Computed values

compound & case & functional & remark & shortest adsorbate-surface Ru-Ru bond length [Å] & shortest interfacial C–Ru bond, adsorbate C to surface Ru [Å] & shortest interfacial O–Ru bond, adsorbate O to surface Ru [Å] & longest Ru-C bond length in the adsorbate [Å] & longest C-O bond length in the adsorbate [Å] \\
\hline
Ru(CO)$_4$ adsorbed on Ru(0001) already carrying 9.8 H adatoms per square nanometre & 1.02 nm² cell & rev-vdW-DF2 & it may split as it lands & 2.61 & 2.06 & 2.39 & 2.10 & 1.21 \\